Calculated properties

LAK with a full core hole on r2SCAN geometries run on gallium zinc oxide (amorphous, 5 Ga per 1 Zn), O atom (of those within 4 Å) whose 1s level changes most at an O vacancy (charge 0) (remark: such values missed their lab check; a learned potential made the glass; some sites include a lasting rearrangement of the glass) finished: average shift in the center of gravity of the O K-edge absorption spectrum relative to the same atom without the defect (32 sites) = -0.09 eV, shift in the centre of gravity of the O K-edge absorption with respect to the same atom in the absence of the defect, minimum across 32 sites = -0.68 eV, maximum signed shift among 32 sites of the O K-edge NEXAFS centroid from that of the same atom in the defect-free cell = 0.34 eV, 1σ(ΔE_centroid) for O K-edge absorption over 32 sites = 0.23 eV, centroid shift of the O K-edge X-ray absorption, same atom with versus without the defect, mean over 3 sites bonded to 2 Ga = -0.41 eV, O K-edge absorption centroid shift relative to the same atom without the defect, averaged over the 14 sites coordinated by 2 Ga and 1 Zn = -0.01 eV
LAK with a full core hole on r2SCAN geometries run on amorphous In-Ga-Zn oxide (In:Ga:Zn = 5:1:6), O atom (of those within 4 Å) whose 1s level changes most at an O vacancy (charge +2) (remark: such values missed their lab check; a learned potential made the glass; some sites aren't minima in HSE06; some sites include a lasting rearrangement of the glass) finished: average shift in the center of gravity of the O K-edge absorption spectrum relative to the same atom without the defect (28 sites) = -0.12 eV, shift in the centre of gravity of the O K-edge absorption with respect to the same atom in the absence of the defect, minimum across 28 sites = -0.66 eV, maximum signed shift among 28 sites of the O K-edge NEXAFS centroid from that of the same atom in the defect-free cell = 0.37 eV, 1σ(ΔE_centroid) for O K-edge absorption over 28 sites = 0.25 eV, O K-edge absorption centroid shift relative to the same atom without the defect, averaged over the 3 sites coordinated by 2 In and 1 Zn = -0.18 eV, centroid shift of the O K-edge X-ray absorption, same atom with versus without the defect, mean over 3 sites bonded to 4 In = -0.06 eV